Simulation summary

When P63/mmc Hf(10-10) on C2/c Y2GeO5(20-1) is calculated with r²SCAN+rVV10 (remark: this method failed a lab check: work of separation), the interface separation energy is 2.39 J/m2. We ran r²SCAN with HSE06 band edges on a Na contact to BeTe(001) (remark: this method failed a lab check: a barrier's change between two contacts on one III–V crystal; this method failed a lab check: a barrier's change between two nitrides or other such compounds on Si or Ge) and found that its Schottky barrier to the conduction band is 1.14 eV and its Schottky barrier to the valence band is 1.27 eV. When the Mg3NF3(100) (Pm-3m)/NaBr(100) (Fm-3m) interface, fit 2 is calculated with r²SCAN+rVV10, the interface separation energy is 0.306 J/m2, the shortest nearest-neighbor distance across the interface is 2.51 Å and the interface dipole is -0.401 eV. When the NbN(100) (Fm-3m)/Pd2B(010) (Pnnm) interface is calculated with r²SCAN+rVV10, the interface separation energy is 1.86 J/m2, the shortest nearest-neighbor distance across the interface is 2.11 Å and the Φ(NbN) − Φ(Pd2B) is -1.32 eV. We ran r²SCAN+rVV10 on the NiSi(011) (Pnma)/SrCaSn(101) (Pnma) interface and found that its shortest nearest-neighbor distance across the interface is 2.60 Å and its interface dipole is 2.11 eV. When the RbIO3(11-20) (R3m)/CuGaS2(110) (I-42d) interface is calculated with r²SCAN+rVV10, the interface separation energy is 0.518 J/m2, the shortest nearest-neighbor distance across the interface is 1.93 Å and the interface dipole is -1.22 eV. We ran r²SCAN on NbSi deposited on a-HfSiO4 (remark: a learned potential made the glass; this method failed a lab check: effective work function on HfO₂) and found that its gate electrode EWF is 4.24 eV. We ran r²SCAN+rVV10 on Im-3m Mo(110) on F-43m AlAs(110) (remark: this method failed a lab check: work of separation) and found that its interface separation energy is 2.74 J/m2. We ran r²SCAN+rVV10 with HSE06 band edges on a film of MoS2(0001) (P63/mmc) on PdF4(100) (Fdd2) and found that its valence-band edge of MoS2 above that of PdF4 is 1.87 eV and its conduction-band edge of MoS2 above that of PdF4 is 0.360 eV. When 1L-In2Se3-tet/1L-phosphorene is calculated with r²SCAN+rVV10 with HSE06 band edges (remark: this method failed a lab check: barrier for holes), the valence-band edge of phosphorene above that of In2Se3-tet is 0.113 eV. We ran r²SCAN+rVV10 on the MoO2(101) (P42/mnm)/GeSb2Te4(0001) (R-3m) interface (remark: this method failed a lab check: work of separation) and found that its interface separation energy is 0.680 J/m2. We ran r²SCAN+rVV10 on the Bi3Se4(0001) (R-3m)/Al2O3(0001) (R-3c) interface and found that its shortest nearest-neighbor distance across the interface is 2.59 Å and its interface dipole is -1.21 eV.